Computed values

With r²SCAN+SOC, we obtain for rhombohedral MoVTa2C4 [No. 160] (remark: doubtful: it includes the strain energy of another functional's geometry) an E_form of -0.47 eV/atom.